Simulation summary

Compound, Space group, System, Method, Remark, Isotropic ¹⁷O hyperfine constant A_iso [MHz], ¹⁷O anisotropic HFCC A_aniso (A∥ = A_iso + 2A_aniso) [MHz], ¹⁷O quadrupole coupling constant [MHz], Asymmetry parameter η, Voronoi atomic spin population ρ [electrons], s-orbital spin population in the atom's PAW sphere [electrons]
monoclinic hafnium oxide, #14, "S atom occupying an O lattice site adjacent to a S atom occupying an O lattice site (S_O–S_O), charge +1, spin 1/2, on the O site with 3 Hf at a mean 2.08 Å and the O site with 3 Hf at a mean 2.08 Å, about C1 symmetry, nucleus: O with 3 Hf at 2.08 to 2.12 Å, 2.6 Å from the atom with the most spin", hybrid DFT (HSE06), this charge is never the stable one, -15.4, -6.55, -1.15, 0.59, 0.040, 0.002